Computed values

HSE06@PBE predicts that AlAsS2Se2 [P-4] (+2% uniaxial strain along [110]) has a calculated smallest direct gap of 1.964 eV.
HSE predicts that a freestanding sheet of BiScSb2Te6 (biaxial strain ε∥ = +1%) has a calculated smallest direct gap of 1.695 eV.
LAK predicts that SnSc2MgO6 [Imm2] has a calculated smallest direct gap of 2.319 eV.
HSE06@PBE gives BaAl2HfO6 [R32] (at 12 GPa) a calculated smallest direct gap of 5.147 eV.